First-principles data

With r2SCAN ΔSCF on r2SCAN+rVV10 geometries, we obtain for a surface Co atom (bonded to 9 Co, and to C and O of the adsorbate; 0.1 Å above the adsorbate-free surface's top heavy atom) beside intact adsorbed acetone on pristine Co(0001) (θ = 1.19 nm⁻²) (remark: about the mean of a spin-split line) a XPS chemical shift of Co 2p3/2 from the substrate component of -0.01 eV, an initial-state Co 2p3/2 chemical shift referenced to the substrate signal of -0.18 eV and a final-state relaxation term in BE(Co 2p3/2) − BE(substrate Co 2p3/2) of 0.17 eV.